First-principles data

Ga6Se5S, Bi substituting for Se (site 4 of 5) in a sheet, 1 in 15 / r2SCAN (remark: doubtful) / E_vac − EF 5.8 eV
InBiO2, slab cut parallel to the (10-10) plane, about 9 Å thick (on the ordered crystal's own axes), with Au for the outermost Bi / PBEsol / E_vac − EF 4.2 eV
Ta2NbP3, slab cut parallel to the (10-10) plane, about 10 Å thick ({11-20} on the underlying hexagonal axes), with Mo for the outermost Ta / HISS+SOC / E_vac − EF 4.3 eV
USiSe (space group I4/mmm), (100) surface plane, 7.7 Å film / LDA / E_vac − EF 4.2 eV